First-principles data

| Crystal | Case | Theory | Remark | Thermodynamic energy threshold E$_{thr}$ at 0 K [eV] |
|---|---|---|---|---|
| the gas-phase dissociative ionization e⁻ + RhI2 → RhI⁺ + I + 2 e⁻ | - | ωB97M-V//ωB97X-D3(BJ) | not checked against measurements; includes a large, rough spin-orbit shift; a ground state's spin is unsure | 10.03 |
| the gas-phase ion-pair formation e⁻ + GaCl2(OSiH3) → GaCl(OSiH3)⁺ + Cl⁻ + e⁻ | - | ωB97M-V//ωB97X-D3(BJ) | not checked against measurements | 8.41 |
| O$_{2}$CH⁺ (isomerized) + Fe + 2e⁻ channel in electron-impact ionization of gas-phase Fe(O$_{2}$CH) | - | ωB97M-V//ωB97X-D3(BJ) | not checked against measurements; a ground state's spin is unsure | 11.05 |
| the gas-phase dissociative ionization e⁻ + AsF2Br → AsFBr + F⁺ + 2 e⁻ | - | B2GP-PLYP-D3(BJ)//ωB97X-D3(BJ) | not checked against measurements | 22.01 |
| gas-phase dissociative ionization e⁻ + Ni(CO)(PMe3) → Ni(CO) + PMe3⁺ + 2 e⁻ | - | PBE0-D3(BJ)//ωB97X-D3(BJ) | not checked against measurements | 9.55 |
| S⁻ formation from gaseous MoSCl$_{3}$ by electron-induced ion-pair dissociation, leaving MoCl$_{3}$⁺ | - | CCSD(T)//ωB97X-D3(BJ) | not checked against measurements; some of this molecule's thresholds have a large triples correction | 11.06 |
| reaction MnOCl(g) + e⁻ → MnCl(g) + O⁻(g) | - | CCSD(T)//ωB97X-D3(BJ) | not checked against measurements | 2.56 |
| H⁻ formation from gaseous IrHF$_{2}$ by electron-induced ion-pair dissociation, leaving IrF$_{2}$⁺ | - | B2GP-PLYP-D3(BJ)//ωB97X-D3(BJ) | not checked against measurements | 12.77 |
| gas-phase ion-pair formation e⁻ + AsEt → As⁻ + C2H5⁺ + e⁻ | - | B2GP-PLYP-D3(BJ)//ωB97X-D3(BJ) | not checked against measurements | 9.57 |
| the gas-phase dissociative ionization e⁻ + RuFCl → RuF⁺ + Cl + 2 e⁻ | - | r²SCAN-D4//ωB97X-D3(BJ) | not checked against measurements | 12.66 |
| gas-phase dissociative ionization e⁻ + C6F14 → n-C3F7⁺ + n-C3F7 + 2 e⁻ | parent molecule: perfluorohexane | B2GP-PLYP-D3(BJ)//ωB97X-D3(BJ) | this method's mean absolute error is over its lab check's limit | 12.65 |
| the gas-phase dissociative ionization e⁻ + ClOF → ClO⁺ + F + 2 e⁻ | - | ωB97M-V//ωB97X-D3(BJ) | not checked against measurements | 12.35 |
| the gas-phase dissociative ionization e⁻ + CH2ClCH2Cl → CH2ClCH2⁺ (rearranged) + Cl + 2 e⁻ | parent molecule: 1,2-dichloroethane | PBE0-D3(BJ)//ωB97X-D3(BJ) | - | 11.17 |
| the gas-phase ion-pair formation e⁻ + RuCpMe → RuMe⁺ + Cp⁻ + e⁻ | - | B2GP-PLYP-D3(BJ)//ωB97X-D3(BJ) | not checked against measurements; a ground state's spin is unsure | 9.78 |
| the gas-phase dissociative electron attachment e⁻ + AsH(CF3) → As(CF3)⁻ + H | - | PBE0-D3(BJ)//ωB97X-D3(BJ) | not checked against measurements | 1.19 |
| gas-phase dissociative electron attachment e⁻ + nBuNH2 → NH2CH2CH2⁻ + C2H5 | parent molecule: butylamine | B2GP-PLYP-D3(BJ)//ωB97X-D3(BJ) | not checked against measurements | 3.44 |
| the gas-phase dissociative ionization e⁻ + SiF3(OAc) → SiF2(OAc)⁺ + F + 2 e⁻ | - | B2GP-PLYP-D3(BJ)//ωB97X-D3(BJ) | not checked against measurements | 13.41 |
| gas-phase dissociative ionization e⁻ + SiH(NMe2) → Si(NMe2)⁺ + H + 2 e⁻ | - | r²SCAN-D4//ωB97X-D3(BJ) | not checked against measurements | 9.65 |
| the gas-phase dissociative electron attachment e⁻ + Ba(OH) → Ba + OH⁻ | - | CCSD(T)//ωB97X-D3(BJ) | not checked against measurements | 2.66 |
| H⁻ formation from gaseous WHF$_{5}$ by electron-induced ion-pair dissociation, leaving WF$_{5}$⁺ | - | B2GP-PLYP-D3(BJ)//ωB97X-D3(BJ) | not checked against measurements | 10.43 |
| the gas-phase ion-pair formation e⁻ + InH(OEt) → In(OEt)⁺ + H⁻ + e⁻ | - | PBE0-D3(BJ)//ωB97X-D3(BJ) | not checked against measurements | 8.36 |
| reaction CrOCl(g) + e⁻ → CrCl(g) + O⁻(g) | - | PBE0-D3(BJ)//ωB97X-D3(BJ) | not checked against measurements | 3.25 |
| gas-phase dissociative ionization e⁻ + MnMe2 → MnMe⁺ + CH3 + 2 e⁻ | - | r²SCAN-D4//ωB97X-D3(BJ) | not checked against measurements | 9.13 |
| reaction WF$_{5}$(OH)(g) + e⁻ → WF$_{4}$(OH)(g) + F⁻(g) | - | r²SCAN-D4//ωB97X-D3(BJ) | not checked against measurements | 1.86 |